[r2SCAN] tetragonal lithium tetrahydridoberyllate (I4̄, no. 82): dh = 0.0 pC/N, max. piezoelectric shear coefficient d_shear = 30.2 pC/N, max. thickness-shear k² = 14.0 %
[HSE06] Tl2PtBr4 (I4/mmm): calculated electronic band gap = 2.18 eV
[LDA against the same mixture] rhombohedral InCdNi₃S₂ (R3̄m, no. 166), compare: mixture: LDA energy relative to the mixture of competing phases = -30 meV per atom
[r²SCAN, for the best-conducting or the mean polarisation] orthorhombic BeBaBP₂ (Pmc2₁, no. 26): energy of the first plasmon for the polarisation of highest conductivity or averaged over polarisations = 1.43 eV
[HSE06] tetragonal AlLaN₂ (P4/nmm, no. 129): calculated Eg (direct) = 1.43 eV
[anisotropic Eliashberg theory in PBEsol] hexagonal AlZrPt₂ (P6₃/mmc, no. 194): Tc (aniso. Eliashberg) = 0.3 K
[r²SCAN+rVV10] tetragonal Ba₂H₂ICl (P4mm, no. 99): largest squared coupling factor of the longitudinal thickness mode = 7.5 %, maximum longitudinal piezoelectric coefficient d33 = 20.0 pC/N, maximum longitudinal piezoelectric stress coefficient = 0.43 C/m2, highest e31,f of a substrate-clamped film = 0.23 C/m2, highest longitudinal piezoelectric g constant = 222.2 mV m/N, largest ratio of the squared effective piezoelectric coefficient e31,f to the absolute permittivity = 0.7 GPa
[PBEsol] rhombohedral In₄HgPd₅ (R3̄m, no. 166), wavelength: 800, thickness: 10: lowest principal plasma energy = 7.06 eV, power reflection coefficient at 800 nm = 89 %, −ε′/ε″ (800 nm) = 4.19, lightness in CIE L*a*b* colour space = 69, a* = 7, b* = -3